Simulation summary

- Ta2Fe (I4/mcm): DFT (PBEsol) bulk elastic modulus 237 GPa
- Eu/InAlP2(110): r2SCAN meta-GGA interfacial energy γ -2.08 J/m²
- cubic InSb(110) on top of NaCl-type NaH(100): r2SCAN+rVV10 W_sep 0.336 J/m², minimum distance across the interface d_min 1.92 angstrom, interface dipole Δ 1.68 eV
- Pna21 BeSiN2(010) on Fm-3m PbTe(110): r2SCAN+rVV10 W_sep 0.546 J/m², minimum distance across the interface d_min 2.53 angstrom, interface dipole Δ 0.809 eV